When hole carriers in MgO6Sr2W (space group I4/m) is calculated with r2SCAN + spin-orbit coupling, the maximum power factor divided by relaxation time at 300 K is 30 ×10¹⁰ W/(m K² s), the maximum power factor divided by relaxation time at 600 K is 54 ×10¹⁰ W/(m K² s) and the maximum power factor divided by relaxation time at 900 K is 64 ×10¹⁰ W/(m K² s).

We ran r2SCAN + spin-orbit coupling on hole carriers in IrNbSi (space group Pnma) (remark: The undoped crystal's own electrons and holes change the coefficient by 10 μV/K or more up to 10²¹ per cm³ at 300 K, up to 10²¹ at 600 K and up to 10²¹ at 900 K, and the second set's often at heavier doping and lower temperature too. Those values, of which some even have their sign reversed, hang on the overlap, and on giving electrons and holes the same relaxation time. HSE06 gives these bands no gap) and found that its 300 K Seebeck coefficient when doped to 1e+18 carriers per cubic centimeter is 0 uV/K, its 300 K Seebeck coefficient when doped to 1e+19 carriers per cubic centimeter is 0 uV/K, its 300 K Seebeck coefficient when doped to 1e+20 carriers per cubic centimeter is -1 uV/K and its 300 K Seebeck coefficient when doped to 1e+21 carriers per cubic centimeter is -2 uV/K.

When CB electrons in Ba4Se3Si2Te5 (space group P1) is calculated with HSE06 + spin-orbit coupling, the 900 K Seebeck coefficient when doped to 1e+18 carriers per cubic centimeter is -658 uV/K, the 900 K Seebeck coefficient when doped to 1e+19 carriers per cubic centimeter is -460 uV/K, the 900 K Seebeck coefficient when doped to 1e+20 carriers per cubic centimeter is -264 uV/K and the 900 K Seebeck coefficient when doped to 1e+21 carriers per cubic centimeter is -93 uV/K.

When Ag(C8H6ON4S)(PF6) (space group Cm) is calculated with r2SCAN+rVV10 (remark: has imaginary modes; without LO-TO splitting), the highest-frequency Γ mode without LO–TO splitting is 3244 1/cm.

We ran DFT-r2SCAN on CaGaGe (space group P6_3/mmc) and found that its unscreened plasma energy ħω_pl is 2.2 eV, its rms Fermi velocity √⟨v_F²⟩ is 0.41 ×10⁶ m/s, its logarithmic average phonon frequency ω_log is 8.1 meV, its α²F(ω)/ω-weighted RMS phonon energy is 12 meV, its λ⟨ω²⟩ is 120 meV² and its λ-weighted median phonon energy is 6.3 meV.

When O9Sc2Ti4 (space group Cc) is calculated with r2SCAN+U, the average on-site force constant of Sc is 255 N/m, the average on-site force constant of Ti is 261 N/m and the average on-site force constant of O is 187 N/m.

We ran HSE06 + spin-orbit coupling on holes in CdCN3H6Br3 (space group C2/c) and found that its 900 K Seebeck coefficient when doped to 1e+18 carriers per cubic centimeter is 773 uV/K, its 900 K Seebeck coefficient when doped to 1e+19 carriers per cubic centimeter is 575 uV/K, its 900 K Seebeck coefficient when doped to 1e+20 carriers per cubic centimeter is 376 uV/K and its 900 K Seebeck coefficient when doped to 1e+21 carriers per cubic centimeter is 174 uV/K.

When As4GeHg2Sn (space group I-4) is calculated with r2SCAN+rVV10, the V/N is 26.5 Å³ per atom.

We ran DFT-r2SCAN on AsNbSi (space group P4/nmm) and found that its ωp (E ∥ a) is 2.2 eV and its plasma frequency ωp along c is 2.0 eV.

We ran r2SCAN + spin-orbit coupling on Al2Cu2STe3 (space group C2) and found that its intrinsic σ/τ along the most conductive axis at 900 K is 0.00087 ×10¹⁸ per Ω m s, its undoped σ/τ along the second-best conducting axis at 900 K is 0.00079 ×10¹⁸ per Ω m s and its σ/τ (no doping, third principal direction, T = 900 K) is 0.00066 ×10¹⁸ per Ω m s.

We ran PBEsol+U on Ba3CaRu2O9 (space group P-3m1) (remark: without LO-TO splitting) and found that its highest-frequency Γ mode without LO–TO splitting is 776 1/cm.

We ran r2SCAN and r2SCAN+rVV10 on BaCuLaSSe2 (space group Cmcm) and found that its static εr is 13.9.